Computed values

According to optB86b-vdW, the ordered Sn<sub>0.25</sub>Si<sub>0.25</sub>Ge<sub>0.5</sub> (010) surface (space group Pmc2<sub>1</sub>) (H-terminated 14.2 Å slab) (remark: doubtful: it includes the strain energy of another functional's geometry) has a γ (relative to bulk and molecular H<sub>2</sub>) of 0.580 J/m².
According to DFT (LDA), the ordered Sn<sub>0.25</sub>Ge<sub>0.75</sub> (100) surface (space group C2) (H-terminated 10.4 Å slab) (remark: doubtful: it includes the strain energy of another functional's geometry) has a γ (relative to bulk and molecular H<sub>2</sub>) of 0.237 J/m².
According to DFT-PBEsol, the (311) surface of diamond cubic Si (space group Fd-3m) (16.4 Å film, hydrogen-capped) has a γ (relative to bulk and molecular H<sub>2</sub>) of 0.396 J/m².
At the DFT-PBEsol level, the ordered Ge<sub>0.8</sub>Si<sub>0.2</sub> (100) surface (space group C2/m) (H-terminated 17.2 Å slab) shows a γ (relative to bulk and molecular H<sub>2</sub>) of 0.474 J/m².
According to LAK, the ordered Ge<sub>0.4</sub>Si<sub>0.6</sub> (001) surface (space group C2/c) (H-terminated 9.3 Å slab) (remark: doubtful: it includes the strain energy of another functional's geometry) has a γ (relative to bulk and molecular H<sub>2</sub>) of 0.182 J/m².
At the DFT (r2SCAN) level, the ordered Si<sub>0.5</sub>Ge<sub>0.5</sub> (001) surface (space group Pnnm) (H-terminated 7.9 Å slab) shows a γ (relative to bulk and molecular H<sub>2</sub>) of 0.228 J/m².
At the DFT (r2SCAN) level, the SnGe<sub>5</sub> (010) surface (space group P2<sub>1</sub>/m) (H-terminated 8.2 Å slab) shows a γ (relative to bulk and molecular H<sub>2</sub>) of 0.324 J/m².
At the DFT (r2SCAN) level, the Sn<sub>3</sub>Ge<sub>2</sub>Si (010) surface (space group Cm) (H-terminated 4.3 Å slab) shows a γ (relative to bulk and molecular H<sub>2</sub>) of 0.363 J/m².
According to DFT (LDA), the GeSi<sub>5</sub> (010) surface (space group P2<sub>1</sub>/m) (H-terminated 7.7 Å slab) (remark: doubtful: it includes the strain energy of another functional's geometry) has a γ (relative to bulk and molecular H<sub>2</sub>) of 0.132 J/m².
According to DFT-PBEsol, the SnSi<sub>2</sub>Ge<sub>3</sub> (110) surface (space group Cmc2<sub>1</sub>) (H-terminated 7.9 Å slab) has a γ (relative to bulk and molecular H<sub>2</sub>) of 0.239 J/m².
At the hybrid DFT (HSE06) level, the SnGe<sub>2</sub> (001) surface (space group I4<sub>1</sub>/amd) (H-terminated 13.5 Å slab) (remark: doubtful: it includes the strain energy of another functional's geometry) shows a γ (relative to bulk and molecular H<sub>2</sub>) of 0.455 J/m².
According to DFT (r2SCAN), the ordered Si<sub>0.5</sub>Sn<sub>0.5</sub> (001) surface (space group Fmmm) (H-terminated 11.0 Å slab) has a γ (relative to bulk and molecular H<sub>2</sub>) of 0.818 J/m².